Formula & Space group & Case & Method & Remark & Result & experiment \\
\hline
ordered BeSn$_{0.5}$Si$_{0.5}$Sb$_{1.5}$As$_{0.5}$ & P1, No. 1 & - & DFT-r2SCAN & - & B$_{0}$ 61 GPa & - \\
Y$_{3}$PtAu$_{2}$In$_{3}$ & P$\bar{6}$2m & (10$\bar{1}$0) facet, d$_{slab}$ = 6.6 Å & DFT-r2SCAN & - & avg. NN distance r$_{NN}$ 2.856 Å; slab thickness between the outermost nuclei 5.006 Å; smallest interatomic separation 2.737 Å & - \\
Sc$_{4}$MoAl$_{3}$ & I4/mmm & - & revTPSS & - & formation energy -0.36 eV per atom & - \\
Sc$_{6}$IrO$_{12}$ & R$\bar{3}$ & - & DFT-HSE06 & - & calculated widest DOS gap near the Fermi level E$_{F}$ 2.708 eV; calculated energy of the lowest unoccupied state relative to the highest occupied state 2.016 eV; largest on-site spin moment 1.716 μ_B & - \\
ZrNbAlC & P-6m2 & neutral C vacancy, 32-atom cell, from the pure elements & r²SCAN+rVV10 & - & formation energy E$_{f}$ 3.41 eV & - \\
Ba$_{2}$Nb$_{5}$O$_{9}$ & P4/mmm & Ba-site Na, substituted fraction x = 1/4 & WC & - & electronic density of states near the Fermi level (within about 0.4 eV) 0.219 states/eV per atom & - \\
Cd$_{3}$HgS$_{4}$ & Amm2 & - & vdW-DF3-opt1 & doubtful: it includes the strain energy of another functional's geometry & formation energy -0.59 eV per atom & - \\
Mg$_{3}$BN$_{3}$ & P4/mmm & - & optB88-vdW & doubtful: it includes the strain energy of another functional's geometry & formation energy -0.96 eV per atom & - \\
La$_{3}$LuCo$_{2}$Sn$_{5}$ & Cm & - & PET-OMat-S (machine-learned potential) & - & G$_{Hill}$ 29.75 GPa; Young's modulus E in the Hill approximation 77.48 GPa; largest normal-mode wavenumber at the simulation cell's Brillouin-zone center 209.9 1/cm; energy of mixing ΔE$_{mix}$ (reference states: Lu$_{4}$Co$_{2}$Sn$_{5}$ and La$_{4}$Co$_{2}$Sn$_{5}$, both in space group C2/m) 14.21 meV per atom; ν (Hill average) 0.302; longitudinal acoustic velocity (polycrystalline average) 3.682 km s⁻¹ & - \\
Cu$_{2}$SnBi & P$\bar{3}$m1 & - & DFT-r2SCAN & - & electronic density of states near the Fermi level (within about 0.2 eV) 0.379 states/eV per atom & - \\
Mn$_{2}$FeSn$_{3}$ & Cmmm & Sn-site Zn (site 1 of 2), substituted fraction x = 1/18 & DFT-r2SCAN & - & electronic density of states near the Fermi level (within about 0.4 eV) 0.529 states/eV per atom; spin polarisation in the vicinity of the Fermi level -14.61 %; total magnetization of the cell 51.6 μ_B; largest on-site spin moment 3.513 μ_B & - \\
Hf$_{2}$Zr$_{2}$SnS$_{10}$ & C2/m & - & DFT-r2SCAN & - & average electron effective mass 0.63 m0 & - \\
PdNiIn$_{3}$ & P$\bar{3}$m1 & (11$\bar{2}$0) facet, d$_{slab}$ = 8.9 Å & r²SCAN+rVV10 & - & WF 4.47 eV & - \\
Sc$_{2}$C & P$\bar{3}$m1 & (11$\bar{2}$0) facet, d$_{slab}$ = 9.9 Å & HSEsol & - & calculated VBM–CBM gap 0.00 eV & - \\
ThCr2Si2-type TbFe2Ge2 & - & - & r²SCAN+SOC & - & electronic density of states near the Fermi level (within about 0.2 eV) 0.729 states/eV per atom; largest on-site spin moment 5.864 μ_B; maximum magnitude of the site-projected orbital moment 0.414 μ_B & - \\
CrAl$_{4}$ & I4/m & - & DFT-PBEsol & - & elastic modulus C$_{13}$ 101.9 GPa; elastic modulus C$_{33}$ 143.8 GPa; elastic modulus C$_{44}$ 65.98 GPa; largest on-site spin moment 0.462 μ_B; ν (Hill average) 0.388; longitudinal acoustic velocity (polycrystalline average) 6.501 km s⁻¹ & - \\
YScO$_{3}$ & R3 & neutral vacant Sc site (site 2 of 2), 30 atoms per supercell & r²SCAN+D3(BJ)-ATM & - & calculated widest DOS gap near the Fermi level E$_{F}$ 3.827 eV; calculated energy of the lowest unoccupied state relative to the highest occupied state 0.211 eV & YScO3 (phase not stated): band gap 5.8 eV (film, co-sputtered on Ge) \\
Sc$_{3}$P & Pnma & (010) facet, d$_{slab}$ = 4.1 Å & DFT-HSE06 & - & electronic density of states near the Fermi level (within about 0.2 eV) 0.469 states/eV per atom & - \\
Zr$_{4}$GaC$_{2}$P & P$\bar{6}$m2 & Ga-site Sn, substituted fraction x = 1/4 & DFT (LDA) & - & electronic density of states near the Fermi level (within about 0.4 eV) 0.395 states/eV per atom & - \\
Fe$_{2}$Co$_{2}$PtNi & P$\bar{3}$m1 & - & DFT-PBEsol & - & electronic density of states near the Fermi level (within about 0.2 eV) 0.577 states/eV per atom; spin polarisation in the vicinity of the Fermi level -44.26 %; G$_{Hill}$ 79.94 GPa; Young's modulus E in the Hill approximation 214.9 GPa; elastic modulus C$_{11}$ 408.2 GPa; elastic modulus C$_{12}$ 163.7 GPa & - \\
RbScF$_{2}$Cl$_{2}$ & P4/mmm & neutral vacant Cl site, 24-atom cell, chemical potentials of the pure elements & DFT-r2SCAN & - & formation energy E$_{f}$ 4.66 eV & - \\
RhPtAl2 & P4/mmm & - & DFT-PBEsol & - & electronic density of states near the Fermi level (within about 0.4 eV) 0.300 states/eV per atom; G$_{Hill}$ 95.19 GPa; Young's modulus E in the Hill approximation 248.1 GPa; ν (Hill average) 0.303; longitudinal acoustic velocity (polycrystalline average) 5.627 km s⁻¹; transverse acoustic velocity v$_{T}$ in polycrystalline form 2.989 km s⁻¹ & - \\
Sr$_{3}$Pd$_{7}$Si$_{2}$ & C2/m & neutral Sr self-interstitial, 36-atom cell, chemical potentials of the pure elements & vdW-DF3-opt2 & doubtful: it includes the strain energy of another functional's geometry & formation energy E$_{f}$ 4.49 eV & - \\
Ag$_{4}$CuAl$_{3}$ & P2/m & (110) facet, d$_{slab}$ = 7.4 Å & DFT-PBEsol & - & WF 4.56 eV & - \\